Simulation summary

Formula, Symmetry, Functional, Electron-phonon resistivity at 300 K [μΩ·cm]
Sc2InS, "R-3m, #166", r2SCAN, 29
BaPt, P63/mmc, r2SCAN, 28
Ta2MoRh, "Fm-3m, #225", r2SCAN, 30
Au2Bi, Fd-3m, PBEsol with spin–orbit coupling, 45
TiRh3, Pm-3m, r2SCAN, 12
Y2Cu2Te, P-6m2, r2SCAN, 46
Tb4PtGa12, "Im-3m, #229", r2SCAN, 28
ScCu2, "I4/mmm, #139", r2SCAN, 13
FeCuSb, "P4/nmm, #129", PBEsol, 21
SrAg4In8, "I4/mmm, #139", r2SCAN, 24
Sc4RhGa12, "Im-3m, #229", r2SCAN, 23
TaGa3, "I4/mmm, #139", PBEsol with spin–orbit coupling, 38
CsCl-type LuHg, "Pm-3m, #221", r2SCAN, 20
MgPd6Bi, "P4/mmm, #123", r2SCAN, 19
DyCu2In, Fm-3m, r2SCAN, 17
Ti2CN, P4/mmm, r2SCAN, 15